Calculated properties

rev-vdW-DF2//r2SCAN+rVV10 run on amorphous HfO2 surface bearing 6.7 OH groups per nm², reaction O-H* + Ru(acac)3 → O-Ru(acac)2* + Hacac (Ru(acac)3 = tris(acetylacetonato)ruthenium), 2.39 nm² cell (remark: not checked against measurements; one patch of a glass that a learned potential made) finished: final-state energy with products adsorbed, relative to reactants at infinite separation = -0.57 eV, ΔE_rxn (separated reactants → separated products) = -0.30 eV, desorption energy of the gaseous by-product = 0.27 eV